HSE06 on r²SCAN geometries run on glassy InGaZnO4, O atom (bonded to 2 In, 1 Ga and 1 Zn; 3.29 Å from the defect) at an O vacancy holding two H (charge 0; as two H on metals; the missing O was bonded to 2 In, 1 Ga and 1 Zn; nearest metals Ga at 2.1 Å, In at 2.2 Å, Zn at 2.3 Å, In at 2.5 Å and Zn at 3.2 Å) (remark: such values missed their lab check; a learned potential made the glass) finished: NQCC C_Q for ¹⁷O = 4.19 MHz
DD-r²SCAN run on α-quartz SiO2 (P3221), As on O's site, net spin 1 μB at charge 0 and 0 μB at charge -1 (remark: a lower state was found) finished: acceptor ionization energy (0/-1) = 6.95 eV, charge-state transition level (0/-1) under the CBM = 3.63 eV
harmonic transition-state theory on r²SCAN+rVV10//rev-vdW-DF2 run on surface reaction H2O_ads → OH_ads + H_ads on single-crystal Ni(111) (remark: the same calculation in rev-vdW-DF2 missed its lab check on barriers) finished: log10 k_fwd (s⁻¹) at 200 °C = 3.4, log10 k_fwd (s⁻¹) at 300 °C = 4.9, log10 k_fwd (s⁻¹) at 400 °C = 6.0, common logarithm of the rate constant of the back reaction in s⁻¹ per site, at 300 °C and unit coverages = -0.7, reactive sticking coefficient at 300 °C (log10) = -5.0
transition-state theory on rev-vdW-DF2//r²SCAN+rVV10 run on amorphous HfO2 with 6.7×10¹⁴ OH/cm², reaction [C6H5S]* + Hf(NMe2)4 → NMe2* + [C6H5S]Hf(NMe2)3 (Hf(NMe2)4 = tetrakis(dimethylamido)hafnium) at a full inhibitor layer of benzenethiol (bound by PhSH + OH* → C6H5S* + H2O; 4.2 per nm²), in-plane cell area 1.19 nm², pressure of the gas 10 Pa (remark: not checked against measurements; from a constrained structure, not a true saddle; one patch of a glass that a learned potential made; with estimated vibrations) finished: log10(net TOF / s⁻¹) at 150 °C, without competing reactions = -31.4, log10(net TOF / s⁻¹) at 250 °C, without competing reactions = -26.9, log10(net TOF / s⁻¹) at 350 °C, without competing reactions = -23.8
r²SCAN run on Rh substituting for Al at the Σ3 (112)[1-10] symmetric tilt grain boundary in CsCl-type RhAl, substituting for Al 1.3 Å from the boundary plane, one antisite atom per 0.87 nm² (remark: not checked against measurements) finished: impurity segregation energy with respect to a substitutional lattice site in bulk RhAl (negative if bound) = -0.99 eV
LDA run on anatase-phase TiO2 with 2 Dy substituted for Ti and 1 O atom removed in a cell of 16 formula units, most favorable arrangement found, cell and ions relaxed, space group Pm, axes referred to ideal anatase, a ≤ b (remark: the same calculation in PBEsol on the r2SCAN+rVV10 structure missed its lab check; the anatase cell is probably only metastable) finished: electronic contribution to the permittivity along a = 6.25, ε∞ (E ∥ b) = 5.94, c-axis electronic dielectric constant = 5.65
r²SCAN+rVV10//rev-vdW-DF2 run on adsorbed NH + adsorbed O → adsorbed OH + adsorbed N over Mo(321) (remark: the same calculation in rev-vdW-DF2 missed its lab check) finished: transition-state energy relative to the separately adsorbed reactants = 1.00 eV
LAK on r²SCAN geometries run on amorphous multicomponent oxide with In, Ga and Zn cations in a mole ratio of 2:3:1, O atom (bonded to 2 In and 1 Ga; 3.72 Å from the defect) at an O vacancy (charge 0; the missing O was bonded to 1 In, 1 Ga and 1 Zn; nearest metals Ga at 1.4 Å, Zn at 2.0 Å, In at 2.0 Å, In at 3.3 Å and Zn at 3.4 Å) (remark: such values missed their lab check; a learned potential made the glass) finished: NQCC C_Q for ¹⁷O = 4.21 MHz